With LAK, we obtain for alpha-quartz silica a conduction-band effective mass of 0.49 m_e. Experimentally, SiO2 (amorphous) has an electron mass of 0.5 m_e (film, tunnelling effective mass, thermally grown thin oxide, Fowler-Nordheim tunnelling).
With DFT (PBEsol), we obtain for ordered Cd0.5Zn0.5SiO3 in R3 a conduction-band effective mass of 0.32 m_e.
Calculations on ordered CdTe0.5Se0.5 in Cm with vdW-DF-cx yield a conduction-band effective mass of 0.06 m_e.
Calculations on α-quartz germanium dioxide in P3_221 (uniaxially strained by +1.5% along [1-100]) with DFT (PBE) yield a conduction-band effective mass of 0.43 m_e.
Calculations on Ge4N4OS in Cm (+1% uniaxial strain along [010]) with DFT-LDA yield a conduction-band effective mass of 0.29 m_e.
With DFT (PBEsol), we obtain for ordered Mg0.25Zn0.75O in P3m1 a conduction-band effective mass of 0.20 m_e.
Calculations on BiTaSc2O8 in I-4 (in the Sc2TaNbO8 lattice) with DFT (PBEsol) yield a conduction-band effective mass of 1.03 m_e.
Calculations on a 2D slab of germanium selenide (GeSe) with r2SCAN meta-GGA yield a conduction-band effective mass of 0.18 m_e.